Computed values

| crystal | method | O adsorption energy at 1/4 ML coverage [eV] | differential adsorption energy of oxygen on going from 1/4 to 1/2 monolayer [eV] | E_ads(O) from 1/2 to 1 ML [eV] | ν(O–surface) at 1/4 ML coverage [1/cm] |
|---|---|---|---|---|---|
| O/Mg(1 ML)/Zr/Mg(0001) system | PET-MAD (a learned potential) | -5.74 | -6.09 | -5.74 | 328 |